At the TASK level, Si5As6H2 (I-43m) shows a computed excess of the least direct gap over the band gap in TASK of 0.03 eV.
At the TASK level, CaSiTeO6 (P-6c2) shows a computed excess of the least direct gap over the band gap in TASK of 0.29 eV.
According to TASK, Ca6La6ScGa6Al6Hf6SbO48 (P1) has a computed excess of the least direct gap over the band gap in TASK of 0.03 eV.
At the TASK level, BN (F-43m) shows a computed excess of the least direct gap over the band gap in TASK of 4.90 eV.
At the TASK level, BaTiO3 (Cmc21) shows a computed excess of the least direct gap over the band gap in TASK of 0.00 eV.
According to TASK, Si14CP12H4 (Cm) has a computed excess of the least direct gap over the band gap in TASK of 0.20 eV.
According to TASK, Mg4Se3S (R-3m) has a computed excess of the least direct gap over the band gap in TASK of 0.75 eV.
At the TASK level, delafossite AgAlO2 (R-3m) shows a computed excess of the least direct gap over the band gap in TASK of 1.65 eV.